First-principles data

| Compound | Space group | Case | Functional | Remark | Ionization energy [eV] |
|---|---|---|---|---|---|
| IrRb₂O₂F₄(110) | C2/m | 20.7 Å thick film | r²SCAN | - | 4.38 |
| RhTeCl | - | neutral missing rhodium atom in a sheet, calculated in a cell of 36 atoms | r²SCAN | doubtful | 5.66 |